Relaxed structures from a DFT study of O on Si's site at the Frank partial of interstitial type in Si (Fd-3m)

They can include metastable forms and reference structures, such as a clean host or a free molecule. Learned potentials proposed many of the starting structures, and made any amorphous part.

The defect in the dipole's cell (OSi623, charge -2), relaxed in r2SCAN:
624
Lattice="20.0514 -20.3168 -0.0005 20.2121 20.3168 -0.0013 0 0 15.3992" pbc="T T T"
Si 25.354 -12.4 0.015
Si 25.374 -10.059 0.049
Si 18.653 -9.761 0.017
Si 14.121 -9.161 0.005
Si 20.902 -9.011 0.035
Si 14.143 -6.769 0.041
Si 27.842 2.929 0.031
Si 23.332 5.919 0.049
Si 25.557 6.819 0.02
Si 18.799 9.019 0.034
Si 21.047 9.773 0.012
Si 14.329 12.398 0.027
Si 27.657 -9.532 0.09
Si 27.664 -7.155 0.105
Si 20.936 -6.659 0.069
Si 29.939 -6.626 0.086
Si 23.214 -5.972 0.088
Si 16.38 -5.898 0.063
Si 23.276 -3.594 0.122
Si 16.398 -3.518 0.11
Si 11.806 -2.812 0.117
Si 18.68 -2.738 0.116
Si 21.048 2.751 0.107
Si 23.325 3.536 0.097
Si 16.461 3.599 0.127
Si 16.5 5.975 0.09
Si 9.779 6.554 0.124
Si 18.78 6.667 0.067
Si 12.046 7.13 0.11
Si 12.041 9.509 0.093
Si 14.322 10.052 0.055
Si 29.924 -4.268 0.195
Si 25.563 -2.884 0.158
Si 25.415 -0.453 0.171
Si 18.726 -0.365 0.175
Si 21.001 0.377 0.169
Si 14.173 2.888 0.158
Si 9.758 4.158 0.17
Si 14.185 0.468 0.271
Si 11.92 -0.297 0.423
Si 27.568 0.485 0.361
Si 8.29 -1.336 1.474
Si 6.002 -1.134 1.603
Si 31.229 1.298 1.629
Si 5.943 1.127 1.66
Si 33.54 1.14 1.7
Si 3.831 1.954 1.748
Si 22.063 18.352 1.743
Si 19.72 -19.148 1.769
Si 6.382 -4.76 1.843
Si 8.503 -3.63 1.841
Si 35.727 -1.932 1.803
Si 33.586 -1.121 1.781
Si 37.783 1.974 1.761
Si 31.158 3.634 1.841
Si 33.281 4.776 1.849
Si 22.119 16.011 1.84
Si 19.913 19.158 1.771
Si 24.111 -16.064 1.874
Si 17.547 -15.999 1.852
Si 19.743 -15.207 1.865
Si 26.441 -13.257 1.94
Si 13.073 -13.211 1.874
Si 19.75 -12.875 1.902
Si 15.258 -12.233 1.894
Si 21.985 -12.147 1.919
Si 15.277 -9.874 1.927
Si 10.812 -9.563 1.892
Si 17.507 -9.017 1.945
Si 10.86 -7.186 1.887
Si 33.307 -4.727 1.915
Si 35.599 -4.244 1.884
O 27.984 0.31 1.934
Si 6.357 4.736 1.898
Si 26.712 6.089 1.947
Si 28.843 7.237 1.885
Si 22.197 9.035 1.939
Si 28.887 9.61 1.887
Si 24.423 9.9 1.92
Si 17.699 12.154 1.922
Si 24.428 12.256 1.887
Si 19.933 12.886 1.898
Si 26.613 13.232 1.866
Si 19.925 15.218 1.862
Si 28.741 -10.449 2.021
Si 22.017 -9.812 1.956
Si 24.291 -9.183 1.975
Si 30.995 -7.518 2.033
Si 24.335 -6.82 2.002
Si 17.533 -6.655 1.983
Si 26.61 -6.177 2.02
Si 12.985 -6.028 1.969
Si 19.798 -5.879 1.998
Si 26.774 -3.778 2.036
Si 12.977 -3.592 2.032
Si 19.842 -3.514 2.035
Si 22.135 -2.784 2.049
Si 15.242 -2.737 2.042
Si 24.498 2.75 2.018
Si 19.899 3.527 2.033
Si 26.741 3.674 2
Si 19.924 5.892 1.995
Si 13.112 6.197 2.039
Si 22.186 6.672 1.975
Si 15.392 6.822 2.012
Si 8.694 7.49 2.034
Si 15.41 9.186 1.981
Si 17.684 9.818 1.956
Si 10.96 10.428 2.023
Si 13.24 13.259 1.952
Si 29.059 -3.081 2.053
Si 22.16 -0.405 2.099
Si 24.432 0.342 2.149
Si 17.589 0.419 2.112
Si 17.609 2.796 2.054
Si 10.794 3.151 2.131
Si 13.075 3.792 2.074
Si 15.319 -0.342 2.169
Si 10.877 0.714 2.425
Si 8.821 -0.067 3.337
Si 5.019 -1.922 3.55
Si 30.574 0.174 3.585
Si 28.166 0.425 3.619
Si 7.145 1.596 3.579
Si 34.61 1.933 3.599
Si 20.739 -18.345 3.696
Si 32.298 -1.554 3.678
Si 2.861 -1.157 3.657
Si 36.8 -1.145 3.693
Si 2.827 1.156 3.673
Si 36.769 1.17 3.673
Si 18.892 18.356 3.697
Si 20.821 -16.003 3.784
Si 23.039 -15.266 3.801
Si 16.448 -15.231 3.779
Si 23.076 -12.953 3.841
Si 16.428 -12.907 3.815
Si 18.641 -12.098 3.83
Si 11.963 -10.217 3.819
Si 9.711 -6.533 3.804
Si 5.175 -4.21 3.758
Si 9.729 -4.144 3.789
Si 32.206 -3.878 3.84
Si 7.442 3.879 3.819
Si 29.992 4.229 3.792
Si 34.489 4.229 3.768
Si 30.002 6.599 3.803
Si 32.132 7.741 3.803
Si 25.582 9.193 3.849
Si 27.743 10.262 3.817
Si 21.047 12.115 3.826
Si 27.785 12.625 3.796
Si 23.259 12.928 3.808
Si 16.606 12.959 3.843
Si 23.218 15.249 3.77
Si 16.627 15.275 3.806
Si 18.843 16.012 3.782
Si 25.355 -12.397 3.866
Si 25.376 -10.055 3.898
Si 18.659 -9.755 3.866
Si 27.658 -9.522 3.939
Si 14.125 -9.157 3.855
Si 20.909 -9.004 3.883
Si 27.662 -7.142 3.943
Si 14.146 -6.766 3.89
Si 20.951 -6.65 3.916
Si 23.235 -5.959 3.927
Si 16.383 -5.896 3.911
Si 25.635 -2.883 3.946
Si 27.963 2.899 3.903
Si 23.345 3.529 3.94
Si 23.341 5.913 3.9
Si 16.501 5.976 3.94
Si 18.78 6.668 3.917
Si 25.571 6.803 3.883
Si 18.799 9.02 3.883
Si 12.039 9.51 3.946
Si 21.047 9.773 3.862
Si 14.321 10.053 3.904
Si 14.328 12.398 3.873
Si 29.927 -6.581 3.983
Si 29.9 -4.205 3.961
Si 23.324 -3.578 3.953
Si 16.403 -3.516 3.959
Si 11.806 -2.812 3.967
Si 18.685 -2.737 3.963
Si 25.802 -0.461 3.982
Si 18.742 -0.365 4.027
Si 21.026 0.374 4.018
Si 21.063 2.748 3.956
Si 14.173 2.888 4.008
Si 16.461 3.6 3.977
Si 9.757 4.159 4.021
Si 9.777 6.555 3.974
Si 12.044 7.132 3.961
Si 14.184 0.468 4.121
Si 11.919 -0.297 4.273
Si 8.287 -1.336 5.325
Si 31.41 1.397 5.449
Si 5.999 -1.133 5.452
Si 33.652 -1.12 5.531
Si 5.941 1.127 5.509
Si 33.677 1.145 5.526
Si 19.721 -19.146 5.617
Si 35.775 -1.942 5.606
Si 3.829 1.955 5.598
Si 37.784 1.977 5.607
Si 22.062 18.355 5.591
Si 19.911 19.159 5.615
Si 24.111 -16.063 5.723
Si 17.547 -15.996 5.699
Si 19.744 -15.205 5.713
Si 13.086 -13.193 5.728
Si 15.268 -12.222 5.745
Si 10.814 -9.566 5.744
Si 10.861 -7.188 5.739
Si 6.382 -4.759 5.692
Si 35.606 -4.248 5.73
Si 8.502 -3.63 5.69
Si 31.189 3.693 5.713
Si 6.357 4.737 5.748
Si 33.307 4.801 5.709
Si 28.847 7.229 5.741
Si 28.889 9.605 5.743
Si 24.428 12.256 5.736
Si 19.932 12.887 5.747
Si 26.612 13.233 5.716
Si 19.924 15.219 5.709
Si 22.118 16.014 5.688
Si 26.441 -13.255 5.79
Si 19.752 -12.873 5.751
Si 21.988 -12.144 5.768
Si 15.283 -9.866 5.777
Si 22.019 -9.808 5.805
Si 24.294 -9.179 5.825
Si 17.513 -9.011 5.795
Si 17.54 -6.649 5.831
Si 12.986 -6.029 5.819
Si 19.806 -5.873 5.843
Si 33.312 -4.73 5.755
Si 26.778 3.605 5.843
Si 19.926 5.891 5.842
Si 26.736 6.046 5.804
Si 22.188 6.669 5.821
Si 22.198 9.033 5.788
Si 15.409 9.186 5.83
Si 17.683 9.819 5.804
Si 24.424 9.9 5.77
Si 17.699 12.155 5.769
Si 13.244 13.257 5.798
Si 28.743 -10.444 5.869
Si 31 -7.521 5.885
Si 24.33 -6.814 5.854
Si 26.61 -6.193 5.874
Si 26.672 -3.783 5.899
Si 12.978 -3.593 5.881
Si 19.859 -3.508 5.876
Si 22.161 -2.782 5.877
Si 15.242 -2.738 5.89
Si 22.256 -0.405 5.904
Si 24.582 0.337 5.905
Si 24.526 2.741 5.856
Si 17.612 2.795 5.901
Si 19.903 3.526 5.876
Si 13.074 3.792 5.923
Si 13.111 6.198 5.888
Si 15.391 6.822 5.861
Si 8.694 7.493 5.883
Si 10.962 10.425 5.88
Si 28.95 -3.15 5.964
Si 15.321 -0.344 6.015
Si 17.592 0.418 5.955
Si 10.792 3.151 5.98
Si 28.828 -0.692 6.192
Si 10.873 0.714 6.274
Si 8.816 -0.067 7.187
Si 30.823 0.061 7.27
Si 5.016 -1.92 7.4
Si 7.139 1.595 7.43
Si 20.736 -18.344 7.547
Si 32.524 -1.575 7.496
Si 2.859 -1.156 7.507
Si 36.798 -1.147 7.53
Si 2.825 1.156 7.524
Si 36.798 1.168 7.535
Si 34.649 1.937 7.461
Si 18.891 18.356 7.541
Si 20.821 -16.002 7.633
Si 16.46 -15.227 7.633
Si 5.174 -4.208 7.607
Si 9.728 -4.144 7.638
Si 34.505 4.232 7.624
Si 27.784 12.625 7.646
Si 23.217 15.252 7.617
Si 18.847 16.013 7.632
Si 23.04 -15.265 7.651
Si 23.077 -12.951 7.691
Si 16.432 -12.904 7.667
Si 25.357 -12.393 7.715
Si 18.644 -12.097 7.68
Si 11.961 -10.225 7.671
Si 25.378 -10.05 7.749
Si 18.657 -9.756 7.717
Si 14.123 -9.16 7.705
Si 20.906 -9.006 7.733
Si 14.146 -6.768 7.74
Si 9.71 -6.533 7.653
Si 32.244 -3.871 7.685
Si 7.441 3.879 7.669
Si 29.964 4.186 7.653
Si 23.345 5.906 7.743
Si 29.988 6.572 7.662
Si 25.576 6.792 7.723
Si 32.124 7.729 7.655
Si 18.799 9.02 7.73
Si 25.583 9.187 7.694
Si 21.046 9.775 7.707
Si 27.742 10.262 7.667
Si 21.046 12.116 7.673
Si 14.331 12.397 7.72
Si 23.256 12.932 7.654
Si 16.608 12.958 7.693
Si 16.631 15.274 7.655
Si 27.663 -9.52 7.791
Si 27.666 -7.137 7.8
Si 20.941 -6.654 7.767
Si 29.934 -6.569 7.826
Si 23.221 -5.966 7.782
Si 16.384 -5.896 7.759
Si 23.28 -3.588 7.814
Si 16.406 -3.516 7.804
Si 25.569 -2.881 7.831
Si 11.806 -2.813 7.816
Si 18.692 -2.737 7.804
Si 21.063 0.372 7.828
Si 21.068 2.746 7.797
Si 27.918 2.807 7.798
Si 23.35 3.52 7.776
Si 16.46 3.599 7.821
Si 16.5 5.975 7.786
Si 9.777 6.555 7.823
Si 18.779 6.668 7.762
Si 12.045 7.128 7.813
Si 12.041 9.506 7.798
Si 14.322 10.052 7.754
Si 29.936 -4.174 7.861
Si 25.587 -0.456 7.935
Si 18.765 -0.365 7.854
Si 14.173 2.885 7.853
Si 9.756 4.159 7.87
Si 14.181 0.466 7.964
Si 11.917 -0.299 8.12
Si 27.858 0.27 8.108
Si 8.283 -1.335 9.175
Si 31.371 1.336 9.241
Si 5.993 -1.133 9.305
Si 33.725 -1.114 9.421
Si 5.936 1.127 9.361
Si 33.658 1.148 9.362
Si 22.059 18.355 9.441
Si 19.729 -19.147 9.475
Si 6.38 -4.756 9.542
Si 8.502 -3.629 9.54
Si 35.831 -1.946 9.475
Si 3.823 1.954 9.452
Si 37.794 1.976 9.471
Si 22.12 16.014 9.538
Si 19.907 19.158 9.466
Si 24.11 -16.064 9.573
Si 17.553 -15.997 9.552
Si 19.747 -15.205 9.565
Si 26.441 -13.255 9.64
Si 13.08 -13.208 9.577
Si 19.753 -12.873 9.602
Si 15.263 -12.231 9.595
Si 21.988 -12.145 9.619
Si 15.279 -9.873 9.627
Si 10.812 -9.567 9.594
Si 17.508 -9.017 9.645
Si 10.861 -7.189 9.588
Si 33.321 -4.734 9.609
Si 35.616 -4.249 9.582
Si 31.183 3.645 9.551
Si 6.356 4.737 9.597
Si 33.3 4.781 9.557
Si 28.84 7.226 9.592
Si 22.195 9.035 9.632
Si 28.888 9.603 9.592
Si 24.419 9.905 9.609
Si 17.702 12.153 9.618
Si 24.425 12.261 9.581
Si 19.934 12.886 9.596
Si 26.61 13.236 9.564
Si 13.251 13.254 9.649
Si 19.927 15.219 9.559
Si 28.743 -10.445 9.72
Si 22.017 -9.809 9.655
Si 24.293 -9.181 9.676
Si 31.002 -7.507 9.735
Si 24.321 -6.817 9.706
Si 17.531 -6.655 9.681
Si 26.602 -6.2 9.73
Si 12.986 -6.03 9.668
Si 19.795 -5.881 9.695
Si 12.979 -3.594 9.729
Si 19.835 -3.516 9.731
Si 22.125 -2.787 9.741
Si 15.244 -2.738 9.736
Si 24.485 2.748 9.721
Si 17.608 2.794 9.745
Si 19.897 3.525 9.716
Si 26.746 3.604 9.706
Si 19.922 5.891 9.686
Si 26.724 6.049 9.656
Si 13.114 6.189 9.735
Si 22.184 6.671 9.661
Si 15.392 6.819 9.71
Si 8.695 7.492 9.733
Si 15.412 9.183 9.678
Si 17.686 9.817 9.653
Si 10.961 10.431 9.725
Si 26.641 -3.789 9.76
Si 28.918 -3.151 9.833
Si 22.154 -0.409 9.789
Si 24.423 0.349 9.821
Si 17.594 0.417 9.785
Si 10.793 3.149 9.829
Si 13.077 3.786 9.771
Si 15.323 -0.344 9.854
Si 10.876 0.712 10.122
Si 28.81 -0.707 10.169
Si 8.82 -0.067 11.035
Si 30.843 0.076 11.117
Si 5.008 -1.92 11.253
Si 32.521 -1.587 11.338
Si 7.143 1.595 11.277
Si 34.617 1.931 11.316
Si 20.732 -18.347 11.409
Si 2.848 -1.158 11.363
Si 36.819 -1.145 11.404
Si 2.821 1.155 11.381
Si 36.776 1.169 11.386
Si 18.906 18.356 11.406
Si 20.821 -16.004 11.486
Si 23.04 -15.266 11.502
Si 16.457 -15.232 11.483
Si 23.076 -12.952 11.541
Si 16.428 -12.909 11.517
Si 18.641 -12.101 11.53
Si 11.959 -10.229 11.52
Si 9.71 -6.532 11.501
Si 5.174 -4.208 11.458
Si 9.73 -4.143 11.487
Si 32.241 -3.881 11.536
Si 7.442 3.878 11.518
Si 29.963 4.168 11.495
Si 34.5 4.227 11.476
Si 29.989 6.561 11.506
Si 32.123 7.723 11.503
Si 25.574 9.204 11.535
Si 27.739 10.267 11.512
Si 21.046 12.115 11.524
Si 27.783 12.629 11.493
Si 23.256 12.93 11.504
Si 16.613 12.955 11.543
Si 16.637 15.27 11.508
Si 23.216 15.251 11.469
Si 18.85 16.012 11.483
Si 25.357 -12.395 11.566
Si 25.377 -10.052 11.6
Si 18.654 -9.759 11.567
Si 27.662 -9.524 11.642
Si 14.12 -9.164 11.554
Si 20.902 -9.01 11.583
Si 14.142 -6.771 11.59
Si 20.934 -6.659 11.618
Si 23.213 -5.972 11.635
Si 16.378 -5.9 11.61
Si 21.038 2.751 11.648
Si 23.311 3.54 11.627
Si 23.327 5.921 11.592
Si 16.501 5.974 11.637
Si 18.78 6.666 11.612
Si 25.554 6.818 11.559
Si 18.799 9.019 11.581
Si 12.045 9.495 11.635
Si 21.046 9.773 11.557
Si 14.325 10.047 11.602
Si 14.337 12.392 11.571
Si 27.66 -7.141 11.655
Si 29.926 -6.566 11.674
Si 29.929 -4.163 11.736
Si 23.26 -3.594 11.669
Si 16.396 -3.52 11.657
Si 25.546 -2.888 11.696
Si 11.808 -2.812 11.664
Si 18.676 -2.74 11.66
Si 18.711 -0.367 11.711
Si 20.977 0.377 11.692
Si 27.89 2.828 11.659
Si 14.175 2.885 11.705
Si 16.462 3.597 11.672
Si 9.757 4.157 11.719
Si 9.779 6.553 11.673
Si 12.048 7.12 11.655
Si 25.523 -0.461 11.791
Si 14.19 0.466 11.813
Si 11.924 -0.298 11.968
Si 27.777 0.298 12.038
Si 8.287 -1.336 13.022
Si 31.333 1.327 13.129
Si 5.998 -1.134 13.151
Si 5.944 1.127 13.21
Si 33.626 1.141 13.222
Si 19.706 -19.148 13.331
Si 35.806 -1.945 13.328
Si 33.691 -1.122 13.288
Si 3.832 1.953 13.3
Si 37.763 1.971 13.331
Si 22.053 18.354 13.303
Si 19.899 19.157 13.337
Si 24.111 -16.064 13.424
Si 17.547 -16.001 13.404
Si 19.743 -15.209 13.415
Si 13.078 -13.21 13.426
Si 15.26 -12.233 13.444
Si 10.811 -9.565 13.441
Si 10.86 -7.188 13.436
Si 6.381 -4.757 13.391
Si 35.614 -4.251 13.429
Si 8.503 -3.629 13.389
Si 31.179 3.644 13.401
Si 6.357 4.735 13.447
Si 33.297 4.779 13.407
Si 28.839 7.23 13.432
Si 28.886 9.606 13.435
Si 24.426 12.26 13.432
Si 19.933 12.886 13.449
Si 26.611 13.236 13.414
Si 19.925 15.218 13.413
Si 22.118 16.012 13.391
Si 26.441 -13.258 13.489
Si 19.749 -12.877 13.452
Si 21.985 -12.148 13.469
Si 15.277 -9.875 13.477
Si 22.014 -9.812 13.506
Si 24.289 -9.186 13.527
Si 17.505 -9.019 13.495
Si 17.528 -6.657 13.532
Si 12.985 -6.03 13.518
Si 19.791 -5.884 13.547
Si 33.324 -4.741 13.461
Si 26.692 3.678 13.519
Si 19.92 5.893 13.541
Si 26.701 6.095 13.484
Si 22.181 6.674 13.52
Si 22.194 9.037 13.486
Si 15.411 9.185 13.531
Si 17.685 9.817 13.506
Si 24.419 9.905 13.462
Si 17.7 12.154 13.473
Si 13.251 13.247 13.493
Si 28.743 -10.451 13.569
Si 31.009 -7.543 13.563
Si 24.317 -6.822 13.558
Si 26.597 -6.207 13.585
Si 26.632 -3.796 13.617
Si 12.977 -3.594 13.58
Si 19.829 -3.52 13.584
Si 22.117 -2.79 13.599
Si 15.241 -2.739 13.591
Si 22.093 -0.411 13.623
Si 24.332 0.364 13.64
Si 17.605 2.795 13.601
Si 24.452 2.765 13.558
Si 19.893 3.528 13.578
Si 13.077 3.789 13.622
Si 13.113 6.195 13.587
Si 15.393 6.82 13.561
Si 8.694 7.488 13.582
Si 10.966 10.408 13.556
Si 28.912 -3.179 13.724
Si 15.316 -0.344 13.715
Si 17.583 0.419 13.655
Si 10.795 3.15 13.679
Si 10.88 0.712 13.972
Si 28.759 -0.729 14.106
Si 8.822 -0.068 14.884
Si 30.793 0.06 15.008
Si 5.02 -1.922 15.1
Si 7.147 1.595 15.128
Si 20.739 -18.346 15.249
Si 32.472 -1.603 15.201
Si 2.863 -1.157 15.21
Si 2.828 1.155 15.224
Si 36.735 1.166 15.247
Si 34.563 1.918 15.193
Si 20.821 -16.004 15.335
Si 16.45 -15.236 15.332
Si 5.176 -4.21 15.308
Si 9.729 -4.143 15.337
Si 36.766 -1.149 15.275
Si 29.955 4.192 15.332
Si 34.493 4.22 15.327
Si 32.122 7.731 15.35
Si 27.784 12.628 15.342
Si 23.218 15.248 15.32
Si 18.843 16.013 15.335
Si 18.867 18.358 15.267
Si 23.038 -15.267 15.351
Si 23.074 -12.955 15.391
Si 16.424 -12.912 15.366
Si 18.638 -12.103 15.38
Si 11.959 -10.224 15.368
Si 9.71 -6.532 15.351
Si 32.218 -3.905 15.374
Si 7.443 3.879 15.369
Si 29.988 6.577 15.35
Si 25.575 9.204 15.39
Si 27.741 10.266 15.361
Si 21.047 12.115 15.376
Si 23.259 12.927 15.357
Si 16.606 12.96 15.396
Si 16.629 15.276 15.363
